| formula | space group | system | functional | remark | result |
|---|---|---|---|---|---|
| hexagonal tantalum nitride | No. 187 | Ir at the Ta position (Ir_{Ta}) | r²SCAN | - | net Bader charge of iridium 0.21 e; Ir magnetic moment 0 μ_B; relaxation volume ΔV_rel 0.7 Å3; minimum Ir-N distance 2.17 Å; minimum Ir-Ta distance 2.66 Å |
| clean (111) surface of iridium | - | surface Ir atom (bonded to 9 Ir, and to Ti and I of the adsorbate; 0.1 Å above the adsorbate-free surface's top heavy atom; one of 3 alike) beside intact adsorbed TiI4, adsorbate coverage of 0.98 per nm² | r2SCAN on r2SCAN+rVV10 geometries | partly dissociated, with a bond stretched by over 18%; at best metastable, as a reacted form is lower | ground-state partial charge on Ir from Bader analysis -0.24 e; QTAIM charge of Ir in the presence of the core hole, including the hole's charge -0.36 e; highest minus lowest initial-state Ir 4f7/2 core-level shift (CLS) among like atoms 0.10 eV |